First-principles data

With r2SCAN, we obtain for a $\mathrm{H_{i}}$ center in calcium hafnate [Cmcm] a binding energy of one added H atom of -2.04 eV, a volume that one added H atom takes up of 2.7 Å³ and a change of the cell's net moment with one H atom added of 0.00 μB.
With r2SCAN, we obtain for C1 O5 Sr3 [Pnma] (non-spin-polarized) a density of 4.84 g/cm³ and a cohesive energy of 5.64 eV/atom.